surface reaction CCHCH<sub>2</sub>CCCHCHC_ads → CCH<sub>2</sub>CHC_ads + CCHCHC_ads on Rh(211) with an O precoverage of 5.6 × 10¹⁴ atoms/cm², 1.07 nm² cell by optB88-vdW//rev-vdW-DF2 (remark: the same calculation in rev-vdW-DF2 missed its lab check on clean surfaces' barriers; the surface itself rearranges; the layer rearranges into a higher form than its reference, and a lower one may exist; the barrier may be too high, as the path starts above the reactants' lowest state; the saddle has no imaginary mode on a rigid slab; the search may have missed a lower arrangement of the layer) → E<sub>TS</sub> − E<sub>IS</sub>, with the adsorbed reactant as initial state 1.46 eV
surface reaction HCOOH* → HCO* + OH* on Ru(10-15) precovered with 1.8 (Cp)/nm², 1.69 nm² cell by RPBE//rev-vdW-DF2 → E<sub>TS</sub> − E<sub>IS</sub>, with the adsorbed reactant as initial state 0.60 eV, reverse E<sub>a</sub> relative to isolated adsorbed products 1.09 eV
the reaction CCHCHCHCC* → CCCHCHCC* + H* on Ir(100) by r2SCAN+rVV10//rev-vdW-DF2 (remark: the same calculation in rev-vdW-DF2 missed its lab check) → E<sub>TS</sub> − E<sub>IS</sub>, with the adsorbed reactant as initial state 0.42 eV
reaction iPr-dad* → CH3CH(CH2)NCHCHNCH(CH3)CH3* + H* on Al-terminated NiAl(100), iPr-dad: 1,4-diisopropyl-1,4-diazabutadiene by r2SCAN+rVV10//rev-vdW-DF2 (remark: the same calculation in rev-vdW-DF2 missed its lab check) → E<sub>TS</sub> − E<sub>IS</sub>, with the adsorbed reactant as initial state 1.30 eV, transition-state energy referenced to the vapor-phase reactant -3.17 eV
reaction Ni(dmap)2* → Ni(CH3N(CH3)CH2C(CH3)O)(dmap)* + H* on Ni/Si-terminated NiSi(111) precovered with 3.9 CH3 per nm², 1.54 nm² cell, dmap: 1-dimethylamino-2-propoxide by RPBE//rev-vdW-DF2 (remark: a bond is so stretched that an adsorbate may be little more than its pieces; the barrier may be far too high, as the path may not begin at the reactant's lowest pose; the layer rearranges into a higher form than its reference, and a lower one may exist) → E<sub>TS</sub> − E<sub>IS</sub>, with the adsorbed reactant as initial state 3.16 eV
loss of one H atom from adsorbed CH<sub>3</sub>OH to the Mo(110) surface, leaving CH<sub>3</sub>O* and H*, at a N(CH<sub>3</sub>)<sub>2</sub> precoverage of 4.5 per nm², 1.12 nm² cell by rev-vdW-DF2 (remark: this method missed its lab check on clean surfaces' barriers; the layer rearranges into a higher form than its reference, and a lower one may exist) → E<sub>TS</sub> − E<sub>IS</sub>, with the adsorbed reactant as initial state 0.25 eV, reverse E<sub>a</sub> relative to isolated adsorbed products 1.91 eV
the reaction Hf(N(CH3)2)Cp(NH)* → Hf(N(CH3)2)(Cp)* + NH* on Hf/N-terminated HfN(100) by optB88-vdW//rev-vdW-DF2 (remark: the same calculation in rev-vdW-DF2 missed its lab check) → E<sub>TS</sub> − E<sub>IS</sub>, with the adsorbed reactant as initial state 2.04 eV
CH<sub>2</sub>C(C)NH<sub>2</sub>(ads) → CHC(C)NH<sub>2</sub>(ads) + H(ads) on CoSi<sub>2</sub>(110) with mixed Co/Si termination by RPBE//rev-vdW-DF2 → E<sub>TS</sub> − E<sub>IS</sub>, with the adsorbed reactant as initial state 0.32 eV
the reaction Al(CH3)F* → Al(CH3)* + F* on Al-terminated Ni2Al3(10-11) by RPBE//rev-vdW-DF2 → E<sub>TS</sub> − E<sub>IS</sub>, with the adsorbed reactant as initial state 0.32 eV
the reaction Al(dmap)I2* → AlI2* + dmap* on Al/Cu-terminated η2-CuAl(001) (axes b < c < a), dmap: 1-dimethylamino-2-propoxide by optB88-vdW//rev-vdW-DF2 (remark: the same calculation in rev-vdW-DF2 missed its lab check) → E<sub>TS</sub> − E<sub>IS</sub>, with the adsorbed reactant as initial state 0.81 eV, transition-state energy referenced to the vapor-phase reactant -1.76 eV
reaction IrCl(CO)3* → IrCl(CO)2* + CO* on Si-terminated IrSi(011) (axes b < a < c) precovered with 10.2 H per nm², 1.57 nm² cell by r2SCAN+rVV10//rev-vdW-DF2 (remark: the same calculation in rev-vdW-DF2 missed its lab check on clean surfaces' barriers; the layer rearranges into a higher form than its reference, and a lower one may exist) → E<sub>TS</sub> − E<sub>IS</sub>, with the adsorbed reactant as initial state 0.01 eV, transition-state energy referenced to the vapor-phase reactant -2.49 eV, change in transition-state energy from the clean surface, with both energies relative to the gas 0.93 eV
the reaction SiH2I2* → SiH2I* + I* on Si-terminated NbSi2(10-12) precovered with 6.5 Br per nm², 1.53 nm² cell by rev-vdW-DF2 (remark: this method missed its lab check on clean surfaces' barriers; the surface itself rearranges; the layer rearranges into a higher form than its reference, and a lower one may exist; the barrier may be too low, as DFT didn't follow the whole path) → E<sub>TS</sub> − E<sub>IS</sub>, with the adsorbed reactant as initial state 1.56 eV, reverse E<sub>a</sub> relative to isolated adsorbed products 1.20 eV, transition-state energy referenced to the vapor-phase reactant 1.10 eV
the reaction dmap* → CH3N(CH2)CH2CH(CH3)O* + H* on Al/Cu-terminated θ-CuAl2(101), dmap: 1-dimethylamino-2-propoxide by rev-vdW-DF2 (remark: this method missed its lab check) → E<sub>TS</sub> − E<sub>IS</sub>, with the adsorbed reactant as initial state 1.68 eV
the reaction SiH3N(CH3)2* → N(CH3)2* + SiH3* on Si-terminated PtSi(011) (axes b < a < c) precovered with 6.3 Cl per nm², 1.58 nm² cell by rev-vdW-DF2 (remark: this method missed its lab check on clean surfaces' barriers; the surface itself rearranges) → E<sub>TS</sub> − E<sub>IS</sub>, with the adsorbed reactant as initial state 1.17 eV, transition-state energy referenced to the vapor-phase reactant 0.81 eV
the reaction SiCl* → Cl* + Si* on Si-terminated tetragonal WSi2(112) precovered with 12.1 O per nm², 1.24 nm² cell by r2SCAN+rVV10//rev-vdW-DF2 (remark: the same calculation in rev-vdW-DF2 missed its lab check on clean surfaces' barriers; the surface itself rearranges; the layer rearranges into a higher form than its reference, and a lower one may exist; an adsorbed state may be short-lived; the barrier may be far too high, as the path may not begin at the reactant's lowest pose; the saddle has no imaginary mode on a rigid slab; may include a further rebuilding of the surface) → E<sub>TS</sub> − E<sub>IS</sub>, with the adsorbed reactant as initial state 0.75 eV
the reaction SiFI* → SiI* + F* on Si-terminated HfSi(210) (axes b < c < a) by rev-vdW-DF2 (remark: this method missed its lab check) → E<sub>TS</sub> − E<sub>IS</sub>, with the adsorbed reactant as initial state 0.27 eV
elementary step Ni(CO)<sub>4</sub>* ⟶ Ni(CO)<sub>3</sub>* + CO* on NiSi<sub>2</sub>(111) (Si termination) precovered with 5.2 CO/nm², 1.15 nm² cell by optB88-vdW//rev-vdW-DF2 (remark: the same calculation in rev-vdW-DF2 missed its lab check on clean surfaces' barriers; the surface itself rearranges) → E<sub>TS</sub> − E<sub>IS</sub>, with the adsorbed reactant as initial state 0.53 eV, change in transition-state energy from the clean surface, with both energies relative to the gas -0.17 eV
dissociation of Si<sub>3</sub>H<sub>8</sub>* into SiH<sub>3</sub>SiH<sub>2</sub>* and SiH<sub>3</sub>* on the Co/Si-terminated CoSi(100) surface precovered with 13.7 Si atoms per nm², 1.17 nm² cell by RPBE//rev-vdW-DF2 (remark: the reactant is unbound in this method, so this means little) → E<sub>TS</sub> − E<sub>IS</sub>, with the adsorbed reactant as initial state 1.27 eV
dissociation of adsorbed C<sub>6</sub>H<sub>6</sub> into adsorbed cyclo[CCHCHCHCHCH] and adsorbed H on Pt(111) by r2SCAN+rVV10//rev-vdW-DF2 (remark: the same calculation in rev-vdW-DF2 missed its lab check) → E<sub>TS</sub> − E<sub>IS</sub>, with the adsorbed reactant as initial state 1.50 eV, transition-state energy referenced to the vapor-phase reactant -1.08 eV
surface reaction CH<sub>3</sub>CHCH<sub>2</sub>* → CH<sub>3</sub>CHCH* + H* on aluminum-terminated D023-ZrAl<sub>3</sub>(110) by RPBE//rev-vdW-DF2 → E<sub>TS</sub> − E<sub>IS</sub>, with the adsorbed reactant as initial state 1.30 eV, transition-state energy referenced to the vapor-phase reactant 0.96 eV
cleavage of one H atom from adsorbed CH<sub>3</sub>CCHC to form CH<sub>2</sub>CCHC* and H* on the Sc/Si termination of ScSi(010) (axes chosen so that c < a < b) by r2SCAN+rVV10//rev-vdW-DF2 (remark: the same calculation in rev-vdW-DF2 missed its lab check) → E<sub>TS</sub> − E<sub>IS</sub>, with the adsorbed reactant as initial state 1.26 eV
surface reaction Si<sub>3</sub>H<sub>8</sub>_ad → SiH<sub>3</sub>SiHSiH<sub>3</sub>_ad + H_ad on Si-terminated Mo<sub>3</sub>Si(110) in the presence of 8.9 coadsorbed Cl per nm², 1.35 nm² cell by r2SCAN+rVV10//rev-vdW-DF2 (remark: the same calculation in rev-vdW-DF2 missed its lab check on clean surfaces' barriers; the saddle has no imaginary mode on a rigid slab; the layer rearranges into a higher form than its reference, and a lower one may exist; the barrier may be too low, as DFT didn't follow the whole path; the saddle is mainly another motion than the bond's breaking) → E<sub>TS</sub> − E<sub>IS</sub>, with the adsorbed reactant as initial state 2.39 eV, transition-state energy referenced to the vapor-phase reactant 1.94 eV
reaction AlCl3* → AlCl2* + Cl* on Al-terminated RuAl(100) precovered with 1.9 tmm per nm², 1.07 nm² cell, tmm: trimethylenemethane by RPBE//rev-vdW-DF2 (remark: the saddle has no imaginary mode on a rigid slab; the saddle is mainly another motion than the bond's breaking) → E<sub>TS</sub> − E<sub>IS</sub>, with the adsorbed reactant as initial state 1.25 eV, transition-state energy referenced to the vapor-phase reactant -0.06 eV